Computed values

LaBiO<sub>3</sub> (space group Pnma, No. 62) by r2SCAN -> La RMS displacement per axis at 298 K 0.084 Å, Bi RMS displacement per axis at 298 K 0.091 Å, O RMS displacement per axis at 298 K 0.114 Å
LaGa3(BO3)4 (space group R32) by r2SCAN -> specific isochoric heat capacity c<sub>v</sub> at T = 298 K 0.536 kJ/(kg K)